We ran r2SCAN + Landauer transport on the Σ51 (117)[1-10] symmetric tilt grain boundary in fluorite NiSi2 (remark: this method missed its lab check on pure metals' clean boundaries; a lower structure may exist; may depend on the cell's size; may not be converged) and found that its specific resistance is 5.61 fΩ m², its mean electron reflection probability is 74.4 % and its Landauer conductance per area is 0.1326 ×10¹⁵ S/m².

When the (111)-oriented CoSi2–Cl–CoSi2 sandwich with Si-terminated CaF2-structure leads and 8.2 interlayer atoms per nm² (listed from the bottom up, close-packed rows parallel, the two leads aligned) is calculated with LAK + Landauer transport (remark: the same calculation in r2SCAN missed its lab check on sharp joins of pure metals; an idealized interface; a lower structure may exist), the specific resistance is 70.4 fΩ m², the mean electron reflection probability is 98.3 % and the Landauer conductance per area is 0.01397 ×10¹⁵ S/m².

When the asymmetric 43.2° grain boundary (5 -8 4)/(-10 -2 1) (Σ35) in CsCl-type IrAl is calculated with PBEsol + spin-orbit coupling + Landauer transport (remark: the same calculation in r2SCAN missed its lab check on pure metals' clean boundaries; a form of nearly equal energy has another resistance; may not be converged), the specific resistance is 7.70 fΩ m², the mean electron reflection probability (incident from the (5 -8 4) grain) is 70.0 %, the mean electron reflection probability (incident from the (-10 -2 1) grain) is 71.2 % and the Landauer conductance per area is 0.09178 ×10¹⁵ S/m².

When the (338)[1-10] symmetric tilt grain boundary in C11b MoSi2 is calculated with r2SCAN + Landauer transport (remark: this method missed its lab check on pure metals' clean boundaries; sensitive to the cell, as the crystal has few channels; may not be converged), the specific resistance is 5.05 fΩ m², the mean electron reflection probability is 40.3 % and the Landauer conductance per area is 0.07976 ×10¹⁵ S/m².

We ran PBEsol + Landauer transport on the asymmetric 70° (10 -6 -4 1)/(8 -6 -2 -9) grain boundary in hcp Ru (remark: the same calculation in r2SCAN missed its lab check) and found that its specific resistance is 0.763 fΩ m², its mean electron reflection probability (incident from the (10 -6 -4 1) grain) is 51.6 %, its mean electron reflection probability (incident from the (8 -6 -2 -9) grain) is 57.4 % and its Landauer conductance per area is 0.7146 ×10¹⁵ S/m².

When the Σ3 (112)[1-10] symmetric tilt grain boundary in rock-salt TiN is calculated with r2SCAN + Landauer transport (remark: this method missed its lab check on pure metals' clean boundaries), the specific resistance is 1.27 fΩ m², the mean electron reflection probability is 61.9 % and the Landauer conductance per area is 0.4891 ×10¹⁵ S/m².

We ran LAK + Landauer transport on Ni substituting for Al at the asymmetric 35.4° grain boundary (1 -4 1)/(-11 -4 5) (Σ27) in CsCl-type NiAl (lowest arrangement found, 3.83 antisite atoms per nm²) (remark: the same calculation in r2SCAN missed its lab check on pure metals' clean boundaries) and found that its specific resistance is 0.901 fΩ m², its mean electron reflection probability (incident from the (1 -4 1) grain) is 47.1 %, its mean electron reflection probability (incident from the (-11 -4 5) grain) is 48.4 % and its Landauer conductance per area is 0.5303 ×10¹⁵ S/m².

When the Σ29 (730)[001] symmetric tilt grain boundary in fcc Rh is calculated with r2SCAN + Landauer transport (remark: this method missed its lab check), the specific resistance is 0.454 fΩ m², the mean electron reflection probability is 51.7 % and the Landauer conductance per area is 1.139 ×10¹⁵ S/m².

We ran LAK + Landauer transport on the fcc Cu(111) / 7 atomic planes of Ta-terminated rock-salt TaN(111) / 4 atomic planes of hcp Ru(0001) / fcc Cu(111) junction (listed from the bottom up, matched at 13:9:12:13 surface cells, strained by up to 1.6%, each crystal's close-packed rows turned from the last one's by 14° then 30° then 16°, the two leads aligned) (remark: the same calculation in r2SCAN missed its lab check on sharp joins of pure metals; an idealized interface; a lower structure may exist) and found that its specific resistance is 2.67 fΩ m², its mean electron reflection probability is 74.8 % and its Landauer conductance per area is 0.2803 ×10¹⁵ S/m².

We ran PBEsol + Landauer transport on the bcc Mo(110)/Mo(110) interface with 3.6 × 10¹⁴ B atoms/cm² between the two sides (listed from the bottom up, close-packed rows parallel) (remark: the same calculation in r2SCAN missed its lab check on sharp joins of pure metals; an idealized interface) and found that its specific resistance is 0.269 fΩ m², its mean electron reflection probability is 24.3 % and its Landauer conductance per area is 0.9034 ×10¹⁵ S/m².

When the hcp Ru(0001) / CsCl-type RuAl(110) junction (listed from the bottom up, matched at 15:8 surface cells, strained by up to 2%, close-packed rows parallel) is calculated with LAK + Landauer transport (remark: the same calculation in r2SCAN missed its lab check on sharp joins of pure metals; an idealized interface), the specific resistance is 1.21 fΩ m², the mean electron reflection probability (incident from the lower Ru) is 68.2 %, the mean electron reflection probability (incident from the upper RuAl) is 60.3 % and the Landauer conductance per area is 0.5323 ×10¹⁵ S/m².

We ran LAK + Landauer transport on the Ta-terminated rock-salt TaN(111) / fcc Cu(111) junction (listed from the bottom up, matched at 9:13 surface cells, strained by up to 1.2%, each crystal's close-packed rows turned from the last one's by 14°) (remark: the same calculation in r2SCAN missed its lab check on sharp joins of pure metals; an idealized interface) and found that its specific resistance is 1.46 fΩ m², its mean electron reflection probability (incident from the lower TaN) is 73.0 %, its mean electron reflection probability (incident from the upper Cu) is 59.2 % and its Landauer conductance per area is 0.4542 ×10¹⁵ S/m².

When the Mo-terminated A15 Mo3Al(001) / 7 atomic planes of N-terminated rock-salt TiN(111) / Mo-terminated A15 Mo3Al(001) junction (listed from the bottom up, matched at 3:10:3 surface cells, strained by up to 3.1%, close-packed rows parallel) is calculated with PBEsol + Landauer transport (remark: the same calculation in r2SCAN missed its lab check on sharp joins of pure metals; an idealized interface; may not be converged; a lower structure may exist), the specific resistance is 4.85 fΩ m², the mean electron reflection probability is 73.8 % and the Landauer conductance per area is 0.1522 ×10¹⁵ S/m².

We ran PBEsol + Landauer transport on the (22-41)[1-100] symmetric tilt grain boundary in AlB2-type TiB2 (remark: the same calculation in r2SCAN missed its lab check on pure metals' clean boundaries) and found that its specific resistance is 2.98 fΩ m², its mean electron reflection probability is 50.5 % and its Landauer conductance per area is 0.1697 ×10¹⁵ S/m².

We ran r2SCAN + Landauer transport on the Σ43 (335)[1-10] symmetric tilt grain boundary in rock-salt TaC (remark: this method missed its lab check on pure metals' clean boundaries; may not be converged) and found that its specific resistance is 1.14 fΩ m², its mean electron reflection probability is 56.3 % and its Landauer conductance per area is 0.4922 ×10¹⁵ S/m².

We ran PBEsol + Landauer transport on the Σ5 (430)/(100)[001] asymmetric tilt grain boundary in fcc Ir (remark: the same calculation in r2SCAN missed its lab check) and found that its specific resistance is 0.743 fΩ m², its mean electron reflection probability is 60.3 % and its Landauer conductance per area is 0.8115 ×10¹⁵ S/m².

We ran LAK + Landauer transport on the bcc W(001)/W(001) interface with 8.3 × 10¹⁴ C atoms/cm² between the two sides (listed from the bottom up, close-packed rows parallel) (remark: the same calculation in r2SCAN missed its lab check on sharp joins of pure metals; an idealized interface) and found that its specific resistance is 1.45 fΩ m², its mean electron reflection probability is 53.0 % and its Landauer conductance per area is 0.3648 ×10¹⁵ S/m².

When the stack of hcp titanium (0001) topped by bcc molybdenum (110) (the lowest in energy of 3 small samples, listed from the bottom up, matched at 14:15 surface cells, strained by up to 0.7%, close-packed rows parallel, with about 25% of the atoms exchanged at random between the two interfacial planes) is calculated with PBEsol + Landauer transport (remark: the same calculation in r2SCAN missed its lab check on sharp joins of pure metals; the mixing is imposed, and needn't be stable; may not be converged; its magnetic state is unsure), the specific resistance is 2.10 fΩ m², the mean electron reflection probability (incident from the lower Ti) is 56.6 %, the mean electron reflection probability (incident from the upper Mo) is 74.0 % and the Landauer conductance per area is 0.3111 ×10¹⁵ S/m².

We ran PBEsol + Landauer transport on the Cu/Cu via interface, fcc (111) on both sides, with 7.5 Cl atoms/nm² at the interface (listed from the bottom up, close-packed rows parallel, the two leads aligned) (remark: the same calculation in r2SCAN missed its lab check on sharp joins of pure metals; an idealized interface) and found that its specific resistance is 2.92 fΩ m², its mean electron reflection probability is 76.5 % and its Landauer conductance per area is 0.2617 ×10¹⁵ S/m².

We ran PBEsol + Landauer transport on the Σ75 (7-51)[11-2] symmetric tilt grain boundary in rock-salt ZrN (remark: the same calculation in r2SCAN missed its lab check on pure metals' clean boundaries) and found that its specific resistance is 1.09 fΩ m², its mean electron reflection probability is 55.3 % and its Landauer conductance per area is 0.5066 ×10¹⁵ S/m².

We ran PBEsol + Landauer transport on the Σ25 (430)[001] symmetric tilt grain boundary in CsCl-type RuAl (remark: the same calculation in r2SCAN missed its lab check on pure metals' clean boundaries; may depend on the cell's size; its magnetic state is unsure) and found that its specific resistance is 0.807 fΩ m², its mean electron reflection probability is 52.3 % and its Landauer conductance per area is 0.6483 ×10¹⁵ S/m².

When the hcp Ti(0001) / Si-terminated fluorite CoSi2(111) junction (listed from the bottom up, matched at 12:7 surface cells, strained by up to 1.1%, each crystal's close-packed rows turned from the last one's by 11°) is calculated with r2SCAN + Landauer transport (remark: this method missed its lab check on sharp joins of pure metals; an idealized interface; may not be converged), the specific resistance is 4.28 fΩ m², the mean electron reflection probability (incident from the lower Ti) is 73.8 %, the mean electron reflection probability (incident from the upper CoSi2) is 78.0 % and the Landauer conductance per area is 0.1774 ×10¹⁵ S/m².

We ran PBEsol + Landauer transport on the hcp Ru(0001) / 2.4 O atoms per nm² / CsCl-type NiAl(110) junction (listed from the bottom up, matched at 13:7 surface cells, strained by up to 1.1%, close-packed rows parallel) (remark: the same calculation in r2SCAN missed its lab check on sharp joins of pure metals; an idealized interface; a lower structure may exist) and found that its specific resistance is 1.32 fΩ m², its mean electron reflection probability (incident from the lower Ru) is 71.7 %, its mean electron reflection probability (incident from the upper NiAl) is 53.9 % and its Landauer conductance per area is 0.4762 ×10¹⁵ S/m².

When the Ti-terminated C49 TiSi2(010) / 8 F atoms per nm² / Si2-terminated C49 TiSi2(010) junction (listed from the bottom up, close-packed rows parallel) is calculated with PBEsol + Landauer transport (remark: the same calculation in r2SCAN missed its lab check on sharp joins of pure metals; an idealized interface), the specific resistance is 14.9 fΩ m², the mean electron reflection probability is 76.8 % and the Landauer conductance per area is 0.05155 ×10¹⁵ S/m².